Computed values

low-density non-crystalline InGaZnO4 (mass density 4.75 g/cm³), In atom (bonded to 5 O; 3.34 Å from the defect) at an O vacancy holding two H (charge 0; as two H on metals; the missing O was bonded to 2 In and 1 Ga; nearest metals Ga at 1.9 Å, In at 2.3 Å, In at 2.3 Å, In at 3.5 Å and Zn at 4.0 Å) | r2SCAN meta-GGA (remark: not checked against measurements; a learned potential made the glass; with the core hole its sign may differ) | initial-state In 1s binding-energy shift (relative to its element's mean in the defect-free film): 0.24 eV | initial-state In 1s binding-energy shift (relative to the same atom without the defect): 0.21 eV